DFT results

## TaCrSiC3 (space group P3m1)
DFT-LDA results
remark: doubtful: it includes the strain energy of another functional's geometry
enthalpy of formation: 0.3 eV per atom

## RhAsS (space group Pca21)
DFT (PBEsol) results
enthalpy of formation: -0.7 eV per atom

## ordered MgSe0.25Te0.75 (space group Cmmm)
DFT-LDA results
enthalpy of formation: -0.9 eV per atom

## Ba4SbBr5 (space group Immm)
DFT (PBEsol) results
enthalpy of formation: -2.1 eV per atom